DFT results

HSE06 run on GaAl3P4 (P-43m), Pt on Ga's site, an ordered alloy (remark: spin-orbit coupling matters here, and is left out; less sure for a partly filled d or f shell) finished: E(+/0) - E_VBM = 0.59 eV, donor ionization energy (+/0) = 1.71 eV, acceptor ionization energy (0/-) = 1.28 eV, E_CBM - E(0/-) = 1.03 eV, E(-/2-) - E_VBM = 1.84 eV, E_CBM - E(-/2-) = 0.46 eV
r2SCAN run on wurtzite gallium(III) nitride (P63mc, #186), complex formed by interstitial nitrogen and interstitial nitrogen, charge +1, C1 symmetry, local vibrational mode: the 5th highest of 7, in a phonon gap (remark: its lab check passed, but had no case like this) finished: Δω_harm (¹⁴N → ¹⁵N at both defect N sites) = -1.9 cm⁻¹, ¹⁴N → ¹⁵N isotope shift of the harmonic frequency for an N atom 1.40 Å from the defect N atom = -10.5 cm⁻¹
r2SCAN run on SiC (P63mc), Cl on C's site at the C core of the Frank partial of vacancy type, 4H polytype, Burgers vector 1/4[0001], line along ⟨11-20⟩, fault plane (0001), lowest core structure found, one defect per 12.3 Å of line (remark: this method missed its lab check in Si) finished: segregation energy from the bulk (charge state +3) to the dislocation core (charge state 0), Fermi level at mid-gap, sign chosen so that positive means attraction = 3.71 eV, defect–dislocation binding energy for q = +1, positive for attraction = 3.71 eV, defect–dislocation binding energy for q = 0, positive for attraction = 5.02 eV
r²SCAN+rVV10 with HSE06 band edges run on galena (lead(II) sulfide) (Fm-3m, #225), substitutional zirconium impurity at the lead site, with the pure elements as reservoirs (remark: not checked against measurements) finished: E_form (EF at midgap) = -3.08 eV, ground-state defect charge for EF − EV = Eg/2 = 2 e
rev-vdW-DF2 run on atomic F adsorbed on Si-terminated tetragonal WSi2(112) precovered with 14.5 F per nm², 1.24 nm² cell (remark: the surface itself rearranges; the layer rearranges into a lower form than its reference; may include a further rebuilding of the surface) finished: net Bader charge of the adsorbate = -0.82 e, adsorption-induced work function change = -0.17 eV, highest harmonic vibrational frequency of the adsorbate = 695 cm⁻¹
all-electron r²SCAN ΔSCF on r²SCAN+rVV10 geometries run on gaseous germanium tetrabromide (GeBr4), Ge atom (bonded to 4 Br), isolated molecule finished: shift in Ge 3d5/2 core ionisation energy relative to germanium attached to 4 H in GeH4 gas = 1.95 eV
r²SCAN-D4/SMD//B3LYP-D4 run on aqueous cleavage of the Ge-O bond of Ge(OH)3-OGe(OH)3 (a cluster model of GeO2) by oxalic acid, 3 further explicit waters, etchant at 1 mol/L, associative path (remark: this method missed its lab check; in ωB97M-V/SMD it lies below a neighboring minimum, so is no barrier from that side) finished: ΔG of TS2 vs. separated reactants (H transfer, 25 °C) = 18.6 kJ mol⁻¹
r²SCAN+rVV10//rev-vdW-DF2 run on SiH2I2* → SiH2I* + I* step on NiSi2(111) with Si termination and 6.1 I per nm² preadsorbed, 1.15 nm² cell (remark: the same calculation in rev-vdW-DF2 missed its lab check on clean surfaces' barriers) finished: forward activation barrier from the adsorbed reactant = 0.76 eV, reverse activation energy relative to the separately adsorbed products = 0.87 eV, energy of the activated complex relative to the reactant in the gas phase = 0.12 eV
r²SCAN + one-dimensional multiphonon theory with HSE06 coupling run on diamond cubic Si (Fd-3m), Al on Si's site next to interstitial C, net spin 0 μB at charge +1 and 1 μB at charge 0, in a metastable form at charge 0 (remark: it has rearranged away from the named sites; the same atoms are lower as another defect; from an extrapolated curve; other routes probably dominate; such values missed their lab check badly, and real capture can be far faster) finished: electron capture cross-section σn at 300 K via direct multiphonon emission, defect charge q = +1 before capture = 3.1e-22 cm²
PBEsol run on wurtzite BeO (P63mc), Ti on Be's site next to a vacancy of Be, in the lowest form on its migration path (remark: a rival form or path lies close; not checked against measurements) finished: relaxation volume of the defect with charge 0 = 8.1 Å3
r2SCAN run on TaN (P-62m), Ar trapped at a vacancy of Ta, the lowest of the inequivalent Ta sites, Ar next to 3 N and 1 Ta finished: Ar Bader charge = -0.16 e, Ar Bader volume = 15.6 Å3
r2SCAN run on amorphous In-Ga-Zn oxide (In:Ga:Zn = 1:4:1), O atom (bonded to 2 In and 1 Ga; 3.11 Å from the defect) at an O vacancy (charge +2; the missing O was bonded to 2 Ga and 1 Zn; nearest metals Ga at 2.0 Å, Ga at 2.3 Å, Ga at 2.6 Å, Zn at 2.7 Å and In at 3.4 Å) (remark: not checked against measurements; a learned potential made the glass; includes a lasting rearrangement of the glass; without the cell's charged background, about 0.2 eV higher per unit of positive charge; with the core hole its sign may differ) finished: initial-state contribution to the O 1s binding energy shift from the average over O atoms in the defect-free film = 0.41 eV, initial-state oxygen 1s core-electron binding energy minus that of the same atom without the defect = 0.28 eV
PBEsol run on O interstitial at the Σ5 (210)[001] symmetric tilt GB in fcc Cu, one O atom per 0.14 nm² of boundary, pulled along its normal at 0 K with the lateral lattice held, 30-site bicrystal 3.6 Å across at its narrowest with boundaries 12 Å apart, strain counted from the clean bicrystal's length, tension positive (remark: not fully relaxed; a rearranged structure's, as it has already given way in part) finished: normal stress at 30% strain = 9.6 GPa
r²SCAN+rVV10 run on (0001) surface of β-Si3N4 with 6.0 NH2 nm⁻² and 6.0 NH nm⁻², etch step (*N)SiF3 + HF(g) + HF(g) → *NH + HF(g) + SiF4(g) (HF breaking the last Si-N back bond, with a second HF as the proton's relay; once the site has reacted with 2 HF; the site also has a dative bond), 1.50 nm² cell (remark: this method missed its lab check on barriers; a higher saddle may lie on the way; a lower path may exist; other bonds change too; the reference surface relaxed to a lower form; the saddle covers only a later part of the step) finished: energy barrier from the adsorbed state = 2.07 eV
DD-PBE0 on HSE06 geometries run on ordered Hf0.5Zr0.5O2 (Pc, #7), substitutional sulfur impurity at the oxygen site, polar orthorhombic phase, Hf and Zr in alternate (001) planes, charge +3, spin 1/2, on the O site with 2 Hf and 1 Zr at a mean 2.11 Å, about C1 symmetry, nucleus: S with 1 O at 1.64 Å, 1 Zr at 2.46 Å and 3 Hf at 2.51 to 3.03 Å, part of the defect and with the most spin (remark: this charge is never the stable one) finished: ³³S quadrupolar coupling constant CQ = 48.2 MHz, spin density integrated over the atom's Voronoi cell = 0.441 electrons
DD-PBE0 on HSE06 geometries run on tetragonal germania, substitutional platinum impurity at the germanium site, charge +1, spin 1/2, about D2h symmetry finished: total spin-up minus spin-down population of the Ge atoms = -0.01 electrons, total spin-up minus spin-down population of the O atoms = 0.58 electrons, total spin-up minus spin-down population of the Pt atoms = 0.44 electrons